Computed values

m-hafnium oxide, Y_Hf defect
functional: HSE
remark: the host's gap may be too narrow; not checked against measurements
(+/−) defect level above the top of the valence band: 0.81 eV
(+/−) defect level below the bottom of the conduction band: 4.91 eV

3C-gallium phosphide, S_P-V_Ga pair, in its lowest form at each charge
functional: HSE
remark: the spin is unsure; not checked against measurements
(0/−) defect level above the top of the valence band: 0.55 eV
pressure coefficient of the energy separation from the VBM up to the (0/-1) level: -11 meV/GPa
d[E_C − ε(0/-1)]/dP: -9 meV/GPa

2H-molybdenum ditelluride in No. 194, Pt_Mo defect
functional: G0W0@r²SCAN + r²SCAN+rVV10 relaxation energies
remark: spin-orbit coupling matters here, and is left out; less sure for a partly filled d or f shell; a charge may not be stable; not converged with the cell's size; not checked against measurements
(2+/+) defect level above the top of the valence band: -0.08 eV
(−/2−) defect level above the top of the valence band: 0.96 eV

ordered Ga0.75Al0.25P in No. 215, H_P defect, an ordered alloy
functional: G0W0@r²SCAN + r²SCAN relaxation energies
remark: not converged with the cell's size; not checked against measurements
(2+/0) defect level above the top of the valence band: 0.98 eV

beta-Ga2O3 in C2/m, P on O's site, on the O site with 3 Ga neighbours at a mean 1.91 Å, net spin 0 μB at charge +3 and 1 μB at charge +2, in a metastable form at charge +3
functional: r²SCAN
remark: it has rearranged away from the named sites; one charge is never the lowest (negative U); this method missed its lab check
(3+/2+) defect level above the top of the valence band: 1.82 eV
(3+/2+) defect level below the bottom of the conduction band: 1.21 eV

ordered Hf0.5Zr0.5O2 in No. 7, Y_Zr-V_O pair, on the O site with 1 Hf + 2 Zr neighbours at a mean 2.11 Å, net spin 1 μB at charge +2 and 0 μB at charge +1
functional: r²SCAN
remark: one charge would lose its carrier to a band; the host itself traps this carrier about as well; this method missed its lab check
(2+/+) defect level above the top of the valence band: -0.15 eV
(2+/+) defect level below the bottom of the conduction band: 4.61 eV

hafnium silicate in No. 141, F_O-Si_Hf pair, in its lowest form at each charge
functional: DD-r²SCAN
remark: not checked against measurements
(+/0) defect level above the top of the valence band: 5.43 eV
pressure coefficient of the energy separation from the VBM up to the (+1/0) level: 54 meV/GPa
d[E_C − ε(+1/0)]/dP: -29 meV/GPa

wurtzite zinc oxide in No. 186, N_O-Na_Zn pair, in its lowest form at each charge
functional: HSE
remark: its two charges lie on unlike sites or axes; not checked against measurements
(2+/−) defect level above the top of the valence band: 1.09 eV
pressure coefficient of the energy separation from the VBM up to the (+2/-1) level: -40 meV/GPa
d[E_C − ε(+2/-1)]/dP: 56 meV/GPa